Computed values

* amorphous ternary oxide containing indium and gallium in a mole ratio of 3 to 1, O atom (neighbours Ga at 1.86 Å (which has 3 O), In at 2.21 Å (6 O), In at 2.27 Å (5 O); 3.04 Å from the defect) at an O vacancy (charge +1; the missing O was bonded to 2 In and 1 Ga; nearest metals Ga at 1.8 Å, In at 2.5 Å, In at 2.6 Å, Ga at 2.9 Å and In at 3.6 Å): HSE06 on r2SCAN geometries (remark: not checked against measurements; a learned potential made the glass; it may ionize in a larger cell; this form is never the stable one in HSE06) ¹⁷O a_iso -44.8 MHz, principal value of A(¹⁷O) with the smallest magnitude -33.0 MHz, intermediate-magnitude ¹⁷O A-tensor principal component -33.6 MHz, oxygen-17 principal hyperfine parameter A of largest magnitude -67.9 MHz
* amorphous ternary oxide containing indium and zinc in a mole ratio of 2 to 1, O atom (neighbours In at 2.13 Å (which has 4 O), In at 2.14 Å (5 O), In at 2.20 Å (6 O), In at 2.23 Å (6 O); 3.53 Å from the defect) at an O vacancy holding one H (charge 0; as H on metal; the missing O was bonded to 2 In and 1 Zn; nearest metals In at 2.0 Å, In at 2.0 Å, Zn at 3.0 Å, Zn at 3.3 Å and In at 3.7 Å): LAK on r2SCAN geometries (remark: not checked against measurements; a learned potential made the glass; it may ionize in a larger cell; this form is never the stable one in HSE06) ¹⁷O a_iso -45.6 MHz, principal value of A(¹⁷O) with the smallest magnitude -35.5 MHz, intermediate-magnitude ¹⁷O A-tensor principal component -35.9 MHz, oxygen-17 principal hyperfine parameter A of largest magnitude -65.4 MHz